MACE-MPA-0 (machine-learned potential) gives ordered AlP₀.₆As₀.₄ (C2) a bulk modulus of 93 GPa.
hybrid DFT (HSE06) predicts that TaTiNb4Si4 (P4/m) has a bulk modulus of 208 GPa.